Calculated properties

* RhAuCd2In2 (space group P4/mmm), 4 + 4 superlattice: HSE06 N(E) within ~0.4 eV of EF 0.360 states/eV per atom
* InGa3PNAs2 (space group Pm), 2 + 2 superlattice: r2SCAN formation energy -0.27 eV per atom
* Fe3AlGe2 (space group P4/mmm): r2SCAN ρ 8.177 g cm⁻³, average distance from each atom to its closest neighbor 2.435 angstrom, a-axis length 2.849 angstrom, c lattice constant 8.499 angstrom, average distance between Ge and its 8 nearest neighbours 2.448 angstrom
* Na2SrSe2 (space group P-3m1): r2SCAN directional harmonic mean hole mass ⟨1/mh*⟩⁻¹ 0.757 m_0
* ordered Mo0.5W0.5N2 (space group P-6m2), 1 + 1 superlattice: r2SCAN electron effective mass m* 0.77 m_0
* PdNi3Ge2 (space group P4mm): EV93 N(E) within ~0.4 eV of EF 0.274 states/eV per atom
* LiCu3 (space group I4/mmm): r2SCAN V/N 11.6 Å³/atom
* CsGdSeS (space group P2/c), 2 + 2 superlattice: PBEsol net magnetic moment μ 1.75 μ_B/atom